Calculated properties

Q: What does r²SCAN give for Cs3CuF7 (space group P4/mbm)?
A: The average net Bader charge per Cs atom is 0.93 e, the average net Bader charge per Cu atom is 1.80 e and the average net Bader charge per F atom is -0.66 e.